First-principles data

Calculations on interstitial N in α-Al2O3 [R-3c] (charge -1, C1 symmetry) with PBEsol at r²SCAN's lattice yield a bond length r(N–O) in the defect centre of 1.494 angstrom.